First-principles data

When an O atom (bonded to 1 In and 3 Zn; 3.11 Å from the defect) at an O vacancy holding one H (charge -1; as H on metal; the missing O was bonded to 1 In and 3 Zn; nearest metals Zn at 1.8 Å, Zn at 2.1 Å, In at 2.2 Å, Zn at 2.4 Å and Zn at 3.3 Å) in amorphous indium zinc oxide with an atomic In:Zn ratio of 1:1 is calculated with LAK on r²SCAN geometries (remark: such values missed their lab check; a learned potential made the glass; it may ionize in a larger cell; metals trap two of the electrons, and in HSE06 such forms are almost never as stable as charge +1), the C_Q (e²qQ/h) of ¹⁷O is -1.33 MHz.
When an O atom (bonded to 2 Ga and 1 Zn; 3.26 Å from the defect) at interstitial H (charge -1; as H on metal; nearest metals Ga at 1.6 Å, Ga at 2.2 Å, Ga at 3.0 Å, Zn at 3.1 Å and Zn at 3.3 Å) in amorphous gallium zinc oxide with an atomic Ga:Zn ratio of 1:1 is calculated with r2SCAN (remark: such values missed their lab check; a learned potential made the glass; usually not the lowest form at this charge), the C_Q (e²qQ/h) of ¹⁷O is 5.70 MHz and the η (EFG) is 0.50.
We ran LAK on r²SCAN geometries on an O atom (bonded to 3 Ga; 3.75 Å from the defect) at an O vacancy (charge +2; the missing O was bonded to 2 Ga and 1 Zn; nearest metals Ga at 2.0 Å, Zn at 2.4 Å, Ga at 2.9 Å, Ga at 3.0 Å and Ga at 3.1 Å) in amorphous gallium zinc oxide with an atomic Ga:Zn ratio of 5:1 (remark: such values missed their lab check; a learned potential made the glass; includes a lasting rearrangement of the glass) and found that its C_Q (e²qQ/h) of ¹⁷O is 5.43 MHz.
We ran HSE06 on r²SCAN geometries on an O atom (bonded to 3 In and 1 Zn at 2.00 to 2.32 Å) in a-In–Ga–Zn–O with cation ratio In:Ga:Zn = 4:1:1 (quenched, defect-free, sample ID 4) (remark: such values missed their lab check; a learned potential made the glass) and found that its C_Q (e²qQ/h) of ¹⁷O is -2.84 MHz.